Computed values

## α-quartz SiO2 [P3_221], germanium-for-silicon substitution paired with a sodium interstitial defect, charge 0, spin 1/2, about C1 symmetry, nucleus: Na with 6 O at 2.19 to 2.41 Å, part of the defect, 2.76 Å from the atom with the most spin
r2SCAN on HSE06 geometries results
remark: this charge is never the stable one; the isotropic part lacks core polarization
isotropic ²³Na hyperfine coupling a: 2.38 MHz
axial ²³Na hyperfine coupling b (A∥ = a + 2b): 0.41 MHz